- bismuth(III) arsenate (I-4, #82): DFT (PBEsol) calculated direct band gap 3.329 eV
- WMoCo6 (P4/mmm): RPBE (remark: doubtful: it includes the strain energy of another functional's geometry) heat of formation 0.01 eV atom⁻¹